Calculated properties

| Formula | Case | Theory | Remark | Log10 of the forward rate constant in s⁻¹ (200 °C) | Log10 of the forward rate constant in s⁻¹ (300 °C) | Log10 of the forward rate constant in s⁻¹ (400 °C) |
|---|---|---|---|---|---|---|
| the reaction Mo(N(CH3)2)4* → Mo(CH3NCH2)(N(CH3)2)3* + H* on Mo(110) precovered with 9.1 NH per nm² | 1.75 nm² cell | harmonic transition-state theory on RPBE//rev-vdW-DF2 | the layer rearranges into a higher form than its reference, and a lower one may exist; may be too fast, as any rise to the separated fragments isn't counted; the reactant is unbound in this method, so this means little | 6.3 | 7.4 | 8.2 |